DFT results

With HSE06 with spin–orbit coupling, we obtain for electron carriers in Ca2Ag3AsO6 (C2/m, No. 12) a S at carrier concentration 1e+18 cm⁻³ and T = 600 K of -503 μV K⁻¹, a S at carrier concentration 1e+19 cm⁻³ and T = 600 K of -307 μV K⁻¹ and a S at carrier concentration 1e+20 cm⁻³ and T = 600 K of -132 μV K⁻¹.
Calculations on electrons in MgHgSe2 (Pmn21) with r2SCAN with spin–orbit coupling yield a S at carrier concentration 1e+18 cm⁻³ and T = 600 K of -326 μV K⁻¹, a S at carrier concentration 1e+19 cm⁻³ and T = 600 K of -150 μV K⁻¹ and a S at carrier concentration 1e+20 cm⁻³ and T = 600 K of -49 μV K⁻¹.
Calculations on electron carriers in antifluorite Rb2O (Fm-3m, No. 225) with r2SCAN with spin–orbit coupling yield a S at carrier concentration 1e+18 cm⁻³ and T = 600 K of -455 μV K⁻¹, a S at carrier concentration 1e+19 cm⁻³ and T = 600 K of -261 μV K⁻¹ and a S at carrier concentration 1e+20 cm⁻³ and T = 600 K of -98 μV K⁻¹.
Calculations on holes in Ca5Ga6O14 (Cmc21, No. 36) with r2SCAN with spin–orbit coupling (remark: The holes are so heavy that they may hop rather than move in bands, which the calculation assumes) yield a S at carrier concentration 1e+18 cm⁻³ and T = 600 K of 783 μV K⁻¹, a S at carrier concentration 1e+19 cm⁻³ and T = 600 K of 585 μV K⁻¹, a S at carrier concentration 1e+20 cm⁻³ and T = 600 K of 386 μV K⁻¹ and a S at carrier concentration 1e+21 cm⁻³ and T = 600 K of 188 μV K⁻¹.
With r2SCAN with spin–orbit coupling, we obtain for electron carriers in Cs2PbCl6 (Fm-3m, No. 225) a S at carrier concentration 1e+18 cm⁻³ and T = 600 K of -493 μV K⁻¹, a S at carrier concentration 1e+19 cm⁻³ and T = 600 K of -298 μV K⁻¹ and a S at carrier concentration 1e+20 cm⁻³ and T = 600 K of -126 μV K⁻¹.
With HSE06 with spin–orbit coupling, we obtain for electron carriers in rock-salt YN (Fm-3m, No. 225) a S at carrier concentration 1e+18 cm⁻³ and T = 600 K of -532 μV K⁻¹, a S at carrier concentration 1e+19 cm⁻³ and T = 600 K of -336 μV K⁻¹, a S at carrier concentration 1e+20 cm⁻³ and T = 600 K of -154 μV K⁻¹ and a S at carrier concentration 1e+21 cm⁻³ and T = 600 K of -44 μV K⁻¹.
Calculations on electron carriers in Sn2Nb2O7 (C2/m, No. 12) with HSE06 with spin–orbit coupling yield a S at carrier concentration 1e+18 cm⁻³ and T = 600 K of -721 μV K⁻¹, a S at carrier concentration 1e+19 cm⁻³ and T = 600 K of -523 μV K⁻¹, a S at carrier concentration 1e+20 cm⁻³ and T = 600 K of -329 μV K⁻¹ and a S at carrier concentration 1e+21 cm⁻³ and T = 600 K of -160 μV K⁻¹.
Calculations on holes in Lu2Si2O7 (P43212, No. 96) with r2SCAN with spin–orbit coupling (remark: The holes are so heavy that they may hop rather than move in bands, which the calculation assumes) yield a S at carrier concentration 1e+18 cm⁻³ and T = 600 K of 847 μV K⁻¹, a S at carrier concentration 1e+19 cm⁻³ and T = 600 K of 649 μV K⁻¹, a S at carrier concentration 1e+20 cm⁻³ and T = 600 K of 450 μV K⁻¹ and a S at carrier concentration 1e+21 cm⁻³ and T = 600 K of 251 μV K⁻¹.
Calculations on electron carriers in CdBeS2 (P-4m2, No. 115) with r2SCAN with spin–orbit coupling yield a S at carrier concentration 1e+18 cm⁻³ and T = 600 K of -410 μV K⁻¹, a S at carrier concentration 1e+19 cm⁻³ and T = 600 K of -219 μV K⁻¹ and a S at carrier concentration 1e+20 cm⁻³ and T = 600 K of -75 μV K⁻¹.
Calculations on holes in CaBi6V4O20 (P-1, No. 2) with HSE06 with spin–orbit coupling yield a S at carrier concentration 1e+18 cm⁻³ and T = 600 K of 716 μV K⁻¹, a S at carrier concentration 1e+19 cm⁻³ and T = 600 K of 517 μV K⁻¹, a S at carrier concentration 1e+20 cm⁻³ and T = 600 K of 318 μV K⁻¹ and a S at carrier concentration 1e+21 cm⁻³ and T = 600 K of 112 μV K⁻¹.
With r2SCAN with spin–orbit coupling, we obtain for electron carriers in ordered Mg0.5Hg0.5S (P-4m2, No. 115) a S at carrier concentration 1e+18 cm⁻³ and T = 600 K of -373 μV K⁻¹, a S at carrier concentration 1e+19 cm⁻³ and T = 600 K of -187 μV K⁻¹ and a S at carrier concentration 1e+20 cm⁻³ and T = 600 K of -61 μV K⁻¹.
With HSE06, we obtain for electrons in TmRh3C (Pm-3m) a S at carrier concentration 1e+18 cm⁻³ and T = 600 K of -5 μV K⁻¹, a S at carrier concentration 1e+19 cm⁻³ and T = 600 K of -6 μV K⁻¹, a S at carrier concentration 1e+20 cm⁻³ and T = 600 K of -9 μV K⁻¹ and a S at carrier concentration 1e+21 cm⁻³ and T = 600 K of -22 μV K⁻¹.